Compound	Space group	Theory	Remark	Pugh's ratio B/G	vl [km/s]	Sound velocity vT (shear mode) [km/s]	Mean sound speed [km/s]	Debye temp. [K]	Minimum lattice thermal conductivity [W m-1 K-1]
tetragonal Ba2CuRuO6	I4/mmm	r2SCAN	metallic, and in good metals electrons carry most of the heat	2.10	5.53	2.98	3.33	420	1.1
tetragonal Ni2IrGe	P4/mmm	r2SCAN	metallic, and in good metals electrons carry most of the heat	2.18	5.44	2.90	3.24	418	1.2
monoclinic Ba2CaCuGa2F14	C2/c	r2SCAN	-	2.01	4.62	2.53	2.82	353	0.95
cubic ZrNbZn4	F-43m	r2SCAN	metallic, and in good metals electrons carry most of the heat	1.72	5.44	3.11	3.46	411	1.0
tetragonal Ba2Zn4Sn3Bi	P-4m2	r2SCAN	metallic, and in good metals electrons carry most of the heat	1.87	3.49	1.95	2.17	217	0.46
LaY3Mn4Si4	P4mm	r2SCAN	metallic, and in good metals electrons carry most of the heat	1.35	5.55	3.39	3.74	410	0.93
orthorhombic dipotassium oxalate	Pbam	r2SCAN	-	3.12	4.63	2.19	2.47	304	0.86
monoclinic Y6ZnTe3Se2	C2/m	r2SCAN+rVV10	metallic, and in good metals electrons carry most of the heat	1.67	4.53	2.62	2.90	289	0.61
tetragonal BaSrIn2	P4/mmm	r2SCAN	metallic, and in good metals electrons carry most of the heat	1.59	3.14	1.84	2.04	184	0.35
rhombohedral aluminium monotelluride	R3m	r2SCAN+rVV10	-	1.57	3.37	1.98	2.19	207	0.41
orthorhombic MnAl2TeO8	Cmmm	r2SCAN+U	-	1.59	8.77	5.12	5.68	796	2.3
tetragonal Ca4Al6CrO16	I-4	r2SCAN	-	2.41	6.83	3.53	3.95	479	1.3
orthorhombic Cu2ZrF8	I222	r2SCAN	-	1.54	4.02	2.37	2.62	336	0.90
TiIr4Zn2Ga	P4/mmm	r2SCAN	metallic, and in good metals electrons carry most of the heat	2.21	5.09	2.70	3.02	375	1.0
Y3MnB7	Cmcm	r2SCAN	metallic, and in good metals electrons carry most of the heat	1.09	8.35	5.36	5.89	777	2.1
triclinic Sc7V9O24	P1	r2SCAN+U	-	2.32	8.43	4.41	4.93	659	1.9
tetragonal Mg6CrVO8	P4/mmm	r2SCAN+U	-	1.51	8.90	5.27	5.84	818	2.4
rhombohedral YZnPO	R-3m	r2SCAN	-	1.75	6.12	3.49	3.87	454	1.1
tetragonal Nb4W5Mo	P4/mmm	r2SCAN	metallic, and in good metals electrons carry most of the heat	2.66	5.25	2.63	2.95	344	0.90
monoclinic MoP4O12	C2/c	r2SCAN+U	-	1.46	5.05	3.03	3.35	426	1.1
orthorhombic Y6Al3O	Cmc21	r2SCAN	metallic, and in good metals electrons carry most of the heat	2.05	4.87	2.64	2.95	298	0.65
tetragonal Y2GeS	I41/amd	r2SCAN	metallic, and in good metals electrons carry most of the heat	1.43	5.52	3.32	3.68	382	0.83
Zn2In3Ga4	C2/m	r2SCAN	metallic, and in good metals electrons carry most of the heat	7.00	3.01	1.04	1.18	129	0.38
monoclinic IrPt3Ge4	Pm	r2SCAN	metallic, and in good metals electrons carry most of the heat	2.45	4.40	2.26	2.53	298	0.78